First-principles data

Q: What does r2SCAN give for U2RuGa8 (#123)?
A: The width of the energy window where the principal components of Re ε differ in sign is 0.00 eV, the chroma C* is 1, the lightness in CIE L*a*b* colour space is 78.9, the a* value is 1, the CIE b* is 0.0 and the plasma energy (minimum over polarisation directions) is 2.45 eV.

Q: What does r2SCAN give for the (211) surface of MnFeCo6 (#38)?
A: The surface energy per unit area is 2.63 J m-2.

Task: estimate the r2SCAN result for Ca4Ta2O9 (P-3c1).
Answer: E_form -3.33 eV atom⁻¹

Q: What does r2SCAN give for the (11-20) surface of In3SnO6 (#148)?
A: The surface energy per unit area is 0.58 J m-2.

Q: What does r2SCAN give for the (111) surface of WRh (#51)?
A: The E_vac − E_F is 4.77 eV.

Q: What does Eliashberg theory (on r2SCAN's linear response, with PBEsol's spin-orbit correction) give for Pt7Sb (#225)?
A: The twice the first moment of the Eliashberg function α²F(ω) is 58.9 meV² and the r2SCAN logarithmically averaged phonon energy ħω_log, with the spin-orbit coupling correction if any is 7.5 meV.

Task: estimate the r2SCAN result for the (001) surface of Au8GeS6 (#33).
Answer: surface energy per unit area 0.32 J m-2

Q: What does r2SCAN give for PtSe2 (#164)?
A: The bulk modulus B is 30 GPa.

Q: What does r2SCAN with the gap of VASP's r2SCAN, with independent particles give for CaCrO3 (Pnma) (gap: own, wavelength: 248, period: 100, width: 30, height: 150)?
A: The index of refraction of the film at 248 nm is 1.95 and the film extinction coefficient at 248 nm is 1.47.

Task: estimate the r2SCAN result for AcIn5 (P4/mmm).
Answer: bulk modulus B 45 GPa

Q: What does r2SCAN+rVV10 give for MgHgSi2P4 (#82)?
A: The maximum M_2 (longitudinal acoustic mode) is 11.90 10⁻¹⁵ s³/kg, the maximum Brillouin figure of merit n⁷p²/(ρv) is 95.0 10⁻⁹ m² s/kg, the pressure derivative of the average refractive index (dn/dP) is -4.32 10⁻³ per GPa and the largest stress-optical coefficient is 33.71 per TPa.

Q: What does r2SCAN give for PrRuAl4 (Pmma)?
A: The volume is 18.9 Å3/atom.

Task: estimate the Meep, on r2SCAN with the gap of HSE06 result for AgGaTe2 (I-42d).
Answer: metalens zone efficiency at 365 nm 12.2 %

Task: estimate the r2SCAN result for LaAuTl2 (I4/mmm).
Answer: net magnetization 0.00 μ_B/atom

Task: estimate the r2SCAN result for L12 LaPd3 (#221).
Answer: bulk modulus B 119 GPa

Task: estimate the r2SCAN+rVV10 result for LiHgI3 (#36).
Answer: volume 34.7 Å3/atom

Q: What does r2SCAN+rVV10 give for the (001) surface of Bi3Se4Br (#12)?
A: The surface energy per unit area is 0.30 J m-2.

Task: estimate the r2SCAN result for Bi2Ge3Te6 (R3m) (remark: only rough, in a semimetal).
Answer: median-to-maximum ratio of the plasma frequencies along the three principal axes 1

Q: What does r2SCAN+rVV10 give for Ti2TaAlC2 (P63/mmc)?
A: The theoretical density is 7.05 g cm⁻³, the ΔE vs. competing phases is -12 meV per atom, the E_coh is 7.06 eV atom⁻¹ and the D(E_F) is 0.38 per eV per atom.

Task: estimate the r2SCAN result for TmBO3 (#40) (remark: 4f moments left out).
Answer: net magnetization 0.00 μ_B/atom

Task: estimate the r2SCAN result for AgCdGaTe3 (#9).
Answer: net magnetization 0.00 μ_B/atom

Task: estimate the r2SCAN result for the (010) surface of Cu4TeS3 (#31).
Answer: surface energy per unit area 0.40 J m-2

Task: estimate the r2SCAN result for the (103) surface of Sm2TlH2 (I4/mmm).
Answer: surface energy per unit area 0.98 J m-2

Task: estimate the r2SCAN result for MgZn4Se5 (I-4).
Answer: volume 23.4 Å3/atom